Within r2SCAN+rVV10, the reaction Cu(acac)2 → Cu(acac)* + acac* (dissociative adsorption) on bare Ir(111) (1.02 nm² cell) (remark: crowded by its periodic images; the saddle covers only a later part of the step) is found to have a transition-state Bader charge of the reacting Ir atom of 0.02 e and a transition-state Bader charge of the reacting Cu atom of 0.79 e.